DFT results

[r²SCAN+U] NiTaO4 (I41md): ρ_calc = 7.83 g/cm³, E_compound − E_competing phases = 90 meV atom⁻¹
[r²SCAN+rVV10] Bi2Nb3Te5 (P1): ρ_calc = 7.49 g/cm³, E_compound − E_competing phases = 180 meV atom⁻¹, atomisation energy per atom = 4.06 eV/atom, Fermi-level density of states = 0.35 per eV per atom
[r2SCAN] ScCoC2 (P4/nmm): ρ_calc = 5.31 g/cm³, E_compound − E_competing phases = 9 meV atom⁻¹, atomisation energy per atom = 6.34 eV/atom, Fermi-level density of states = 0.11 per eV per atom
[r²SCAN+U] Nb3VO6 (C2221): ρ_calc = 6.15 g/cm³, E_compound − E_competing phases = 14 meV atom⁻¹, Fermi-level density of states = 0.06 per eV per atom
[r²SCAN+rVV10] SeO2 (P42/mbc): ρ_calc = 4.24 g/cm³, E_compound − E_competing phases = -198 meV atom⁻¹, atomisation energy per atom = 3.55 eV/atom [observed: density 4.161 g/cm³ (selenolite, tetragonal, 299 K, X-ray diffraction)]
[r2SCAN] Na6NiSi2 (P-3m1): ρ_calc = 1.57 g/cm³, E_compound − E_competing phases = 13 meV atom⁻¹, atomisation energy per atom = 2.38 eV/atom, Fermi-level density of states = 0.39 per eV per atom
[r2SCAN] Sc3TaN4 (Pm-3m): ρ_calc = 7.04 g/cm³, E_compound − E_competing phases = 56 meV atom⁻¹, atomisation energy per atom = 6.87 eV/atom, Fermi-level density of states = 0.20 per eV per atom
[r2SCAN] Ca6Ti3Ta5N14 (R-3m): ρ_calc = 7.62 g/cm³, E_compound − E_competing phases = 38 meV atom⁻¹, atomisation energy per atom = 6.29 eV/atom, Fermi-level density of states = 0.30 per eV per atom
[r2SCAN] NiVO2 (P21/m): ρ_calc = 5.42 g/cm³, E_compound − E_competing phases = 167 meV atom⁻¹, atomisation energy per atom = 5.57 eV/atom, Fermi-level density of states = 0.22 per eV per atom
[r2SCAN] TiNbVO6 (P21): ρ_calc = 4.91 g/cm³, E_compound − E_competing phases = 2 meV atom⁻¹, atomisation energy per atom = 6.62 eV/atom
[r2SCAN] Tb3Cu3Sb4 (I-43d): ρ_calc = 8.77 g/cm³, E_compound − E_competing phases = -5 meV atom⁻¹
[r2SCAN] CaMgS2 (R-3m): ρ_calc = 2.63 g/cm³, E_compound − E_competing phases = 28 meV atom⁻¹, atomisation energy per atom = 4.47 eV/atom
[optB86b-vdW] CaMg3BiSb2Te (R-3m): ρ_calc = 4.74 g/cm³, E_compound − E_competing phases = 35 meV atom⁻¹
[r2SCAN] PbBi2Si3O9(TeO3) (P213): ρ_calc = 6.28 g/cm³, E_compound − E_competing phases = 25 meV atom⁻¹, atomisation energy per atom = 5.14 eV/atom
[r2SCAN] KMn3N (P4/mmm): ρ_calc = 4.45 g/cm³, E_compound − E_competing phases = 737 meV atom⁻¹, atomisation energy per atom = 2.63 eV/atom, Fermi-level density of states = 0.49 per eV per atom
[r²SCAN+U] FeOF (Pnma): ρ_calc = 4.40 g/cm³ [observed: FeOF (rutile, P42/mnm): density 4.58 g/cm³ (X-ray density, X-ray cell)]
[PBEsol] Mo8O15N (P1): ρ_calc = 6.50 g/cm³, E_compound − E_competing phases = 19 meV atom⁻¹, Fermi-level density of states = 0.28 per eV per atom
[r2SCAN] tetragonal LaVO4 (I41/amd): ρ_calc = 4.62 g/cm³, E_compound − E_competing phases = -172 meV atom⁻¹, atomisation energy per atom = 6.61 eV/atom
[PBEsol] Ca2InN (Cmcm): ρ_calc = 4.06 g/cm³, E_compound − E_competing phases = -17 meV atom⁻¹, Fermi-level density of states = 0.31 per eV per atom [observed: Ca2InN (orthorhombic): density 3.915 g/cm³ (single crystal, 160 K, X-ray density from lattice parameters)]
[r²SCAN+rVV10] As2TeO8 (P21/c): ρ_calc = 5.39 g/cm³, E_compound − E_competing phases = 29 meV atom⁻¹, atomisation energy per atom = 4.00 eV/atom
[r2SCAN] Cs4Cu2Cd5S8 (Pban): ρ_calc = 4.53 g/cm³, E_compound − E_competing phases = 5 meV atom⁻¹, atomisation energy per atom = 3.05 eV/atom
[r²SCAN+rVV10] AcBi2 (Cmcm): ρ_calc = 10.37 g/cm³, E_compound − E_competing phases = 19 meV atom⁻¹, atomisation energy per atom = 3.82 eV/atom, Fermi-level density of states = 0.45 per eV per atom
[r2SCAN] Ca2CuN (Cmcm): ρ_calc = 3.44 g/cm³, atomisation energy per atom = 3.78 eV/atom, Fermi-level density of states = 0.117 per eV per atom
[r2SCAN] G-type Pr2Si2O7: ρ_calc = 4.82 g/cm³, E_compound − E_competing phases = -36 meV atom⁻¹ [observed: density 4.9 g/cm³ (type G (pseudo-orthorhombic, P21/n), powder, X-ray density)]
[r²SCAN+rVV10] LiInSi (F-43m): ρ_calc = 4.15 g/cm³, E_compound − E_competing phases = 38 meV atom⁻¹, atomisation energy per atom = 3.23 eV/atom
[r2SCAN] KCr3S3 (P63/m): ρ_calc = 3.33 g/cm³, E_compound − E_competing phases = 9 meV atom⁻¹, atomisation energy per atom = 3.86 eV/atom
[PBEsol] Ta3V6WGe2 (P3m1): ρ_calc = 11.32 g/cm³, E_compound − E_competing phases = 54 meV atom⁻¹, Fermi-level density of states = 1.01 per eV per atom
[r2SCAN] Zr2O (Imma): ρ_calc = 6.84 g/cm³, atomisation energy per atom = 6.64 eV/atom, Fermi-level density of states = 0.252 per eV per atom
[r2SCAN] Bi3Ir8Sb5Se6S2 (P1): ρ_calc = 11.13 g/cm³, E_compound − E_competing phases = 23 meV atom⁻¹, atomisation energy per atom = 4.50 eV/atom
[r2SCAN] Pd5SbTe4 (R-3m): ρ_calc = 8.99 g/cm³, E_compound − E_competing phases = 70 meV atom⁻¹, atomisation energy per atom = 3.53 eV/atom, Fermi-level density of states = 0.59 per eV per atom
[r²SCAN+rVV10] Ca3Bi2Sc3Se4 (P-3m1): ρ_calc = 5.46 g/cm³, E_compound − E_competing phases = 27 meV atom⁻¹, atomisation energy per atom = 4.66 eV/atom, Fermi-level density of states = 0.26 per eV per atom
[r²SCAN+rVV10] Ca3BiTe2 (P-3m1): ρ_calc = 4.96 g/cm³, E_compound − E_competing phases = 74 meV atom⁻¹, atomisation energy per atom = 3.88 eV/atom, Fermi-level density of states = 0.31 per eV per atom